Calculated properties

compound & system & theory & remark & result \\
\hline
conversion of surface-bound CH$_{3}$OH to surface-bound CH$_{3}$O and one H adatom on Rh(111) with acac preadsorbed at an areal density of 1.3 nm⁻² & 1.57 nm² cell, acac: acetylacetonate & harmonic transition-state theory on RPBE//rev-vdW-DF2 & any barrier to entering the layer is left out & log10 of the reactive sticking coefficient at 300 °C, neglecting site blocking by the layer -10.3 \\
surface reaction AlI$_{3}$(a) → AlI$_{2}$(a) + I(a) on the Al termination of θ-CuAl$_{2}$(001) in the presence of preadsorbed Cl (8.2 atoms per nm²) & surface cell area 1.46 nm² & harmonic transition-state theory on r2SCAN+rVV10//rev-vdW-DF2 & the same calculation in rev-vdW-DF2 missed its lab check on clean surfaces' barriers; the surface itself rearranges; the layer rearranges into a higher form than its reference, and a lower one may exist; any barrier to entering the layer is left out; may be too fast, as any rise to the separated fragments isn't counted & log10 of the reactive sticking coefficient at 300 °C, neglecting site blocking by the layer -6.1 \\
the reaction HCOOH* → HCOO* + H* on Mo(321) precovered with 2.7 CH2CHCH2 per nm² & 1.11 nm² cell & harmonic transition-state theory on r2SCAN+rVV10//rev-vdW-DF2 & the same calculation in rev-vdW-DF2 missed its lab check on clean surfaces' barriers; any barrier to entering the layer is left out & log10 of the reactive sticking coefficient at 300 °C, neglecting site blocking by the layer 0.0 \\
N$_{2}$H$_{4}$* dissociation to 2 NH$_{2}$* on Ir(111) pre-covered with 7.8 F atoms/nm² & surface cell area 1.03 nm² & harmonic transition-state theory on r2SCAN+rVV10//rev-vdW-DF2 & the same calculation in rev-vdW-DF2 missed its lab check on clean surfaces' barriers; any barrier to entering the layer is left out & log10 of the reactive sticking coefficient at 300 °C, neglecting site blocking by the layer 0.0 \\
reaction Ru(PhEt)(chd)* → Ru(chd)* + PhEt* on Ru(10-15) precovered with 5.9 CO per nm² & 1.69 nm² cell, PhEt: ethylbenzene, chd: 1,3-cyclohexadiene & harmonic transition-state theory on optB88-vdW//rev-vdW-DF2 & the same calculation in rev-vdW-DF2 missed its lab check on clean surfaces' barriers; may be too fast, as any rise to the separated fragments isn't counted & log10 of the reactive sticking coefficient at 300 °C, neglecting site blocking by the layer 0.0 \\
the reaction Ni(CH2CHCH2)(Cp)* → Ni(cyclo[CCHCHCHCH])(CH2CHCH2)* + H* on Si-terminated NiSi2(111) precovered with 5.2 CH2CHCH2 per nm² & 1.15 nm² cell & harmonic transition-state theory on r2SCAN+rVV10//rev-vdW-DF2 & the same calculation in rev-vdW-DF2 missed its lab check on clean surfaces' barriers; the layer has a lower arrangement that the search missed; the saddle has no imaginary mode on a rigid slab; the surface itself rearranges; counts from the reactant's rearranged layer; the search may have missed a lower arrangement of the layer; a lower path may have been missed; may be too fast, as any rise to the separated fragments isn't counted & log10 of the reactive sticking coefficient at 300 °C, neglecting site blocking by the layer -21.8 \\
decomposition of adsorbed HCl to Cl and H adatoms on Si-terminated tetragonal-phase WSi$_{2}$(112) already carrying 12.1 F adatoms per square nanometer & surface cell area 1.24 nm² & harmonic transition-state theory on r2SCAN+rVV10//rev-vdW-DF2 & the same calculation in rev-vdW-DF2 missed its lab check on clean surfaces' barriers; the layer has a lower arrangement that the search missed; the surface itself rearranges; the layer rearranges into a higher form than its reference, and a lower one may exist; the search may have missed a lower arrangement of the layer; may include a further rebuilding of the surface; the saddle is mainly another motion than the bond's breaking & log10 of the reactive sticking coefficient at 300 °C, neglecting site blocking by the layer -7.9 \\
reaction Ni(CH2CHCH2)(Cp)* → Ni(cyclo[CCHCHCHCH])(CH2CHCH2)* + H* on Ni/Si-terminated NiSi(111) precovered with 3.5 CH3 per nm² & surface cell area 1.16 nm² & harmonic transition-state theory on optB88-vdW//rev-vdW-DF2 & the same calculation in rev-vdW-DF2 missed its lab check on clean surfaces' barriers; the barrier may be far too high, as the path may not begin at the reactant's lowest pose; the layer rearranges into a higher form than its reference, and a lower one may exist; may be too fast, as any rise to the separated fragments isn't counted & log10 of the reactive sticking coefficient at 300 °C, neglecting site blocking by the layer -4.5 \\
C$_{2}$H$_{5}$ abstraction from adsorbed Al(C2H5)2(Cp), giving Al(C2H5)(Cp)* + C$_{2}$H$_{5}$*, on Al/Ru-terminated RuAl(110) & - & harmonic transition-state theory on optB88-vdW//rev-vdW-DF2 & the same calculation in rev-vdW-DF2 missed its lab check on barriers & common logarithm of the reaction probability per molecule striking the surface from the gas at 300 °C 0.0 \\
the reaction Al(CH3)2Cl* → Al(CH3)2* + Cl* on Al/Ni-terminated NiAl(110) precovered with 8.5 CO per nm² & 0.94 nm² cell & harmonic transition-state theory on optB88-vdW//rev-vdW-DF2 & the same calculation in rev-vdW-DF2 missed its lab check on clean surfaces' barriers; the saddle has no imaginary mode on a rigid slab; any barrier to entering the layer is left out; may be too fast, as any rise to the separated fragments isn't counted & log10 of the reactive sticking coefficient at 300 °C, neglecting site blocking by the layer -2.4 \\
surface reaction Si$_{3}$H$_{8}$* → SiH$_{3}$SiH$_{2}$SiH$_{2}$* + H* over CoSi(100) (Co/Si termination) at an iPr-dad coverage of 0.6 per nm² & 1.56 nm² cell, iPr-dad: 1,4-diisopropyl-1,4-diazabutadiene & harmonic transition-state theory on rev-vdW-DF2 & this method missed its lab check on clean surfaces' barriers & log10 of the reactive sticking coefficient at 300 °C, neglecting site blocking by the layer 0.0 \\
SiH$_{3}$N(CH$_{3}$)$_{2}$* splitting into N(CH$_{3}$)$_{2}$* and SiH$_{3}$* on the (111) facet of C54-TiSi$_{2}$, Si-terminated, with 1.7 C$_{6}$H$_{6}$ per nm² preadsorbed & surface cell area 1.82 nm² & harmonic transition-state theory on rev-vdW-DF2 & this method missed its lab check on clean surfaces' barriers; the barrier may be too high, as the path starts above the reactants' lowest state; any barrier to entering the layer is left out; may be too fast, as any rise to the separated fragments isn't counted & log10 of the reactive sticking coefficient at 300 °C, neglecting site blocking by the layer -0.2 \\
AlH(CH$_{3}$)$_{2}$* dissociation to Al(CH$_{3}$)$_{2}$* and H* on the Al/Sc-terminated Al$_{3}$Sc(111) surface at a preadsorbed I coverage of 5.2 nm⁻² & surface cell area 1.16 nm² & harmonic transition-state theory on rev-vdW-DF2 & this method missed its lab check on clean surfaces' barriers; any barrier to entering the layer is left out & log10 of the reactive sticking coefficient at 300 °C, neglecting site blocking by the layer 0.0 \\
elementary step Nb(CH$_{3}$)$_{3}$Cl$_{2}$* → Nb(CH$_{3}$)$_{3}$Cl* + Cl* on NbSi$_{2}$(10-12) (Si termination) with CH$_{3}$ pre-adsorbed at 6.5 per nm² & surface cell area 1.53 nm² & harmonic transition-state theory on optB88-vdW//rev-vdW-DF2 & the same calculation in rev-vdW-DF2 missed its lab check on clean surfaces' barriers; the barrier may be far too high, as the path may not begin at the reactant's lowest pose; the surface itself rearranges; the layer rearranges into a higher form than its reference, and a lower one may exist; may include a further rebuilding of the surface; no saddle was found on the path; may be too fast, as any rise to the separated fragments isn't counted & log10 of the reactive sticking coefficient at 300 °C, neglecting site blocking by the layer -20.0 \\
SiH$_{3}$Cl* → SiH$_{2}$Cl* + H* over Si-terminated CoSi$_{2}$(111) in the presence of 1.3 iPr-amd per nm² & 1.49 nm² cell, iPr-amd: N,N'-diisopropylacetamidinate & harmonic transition-state theory on r2SCAN+rVV10//rev-vdW-DF2 & the same calculation in rev-vdW-DF2 missed its lab check on clean surfaces' barriers; any barrier to entering the layer is left out; DFT didn't follow the whole path & log10 of the reactive sticking coefficient at 300 °C, neglecting site blocking by the layer -3.2 \\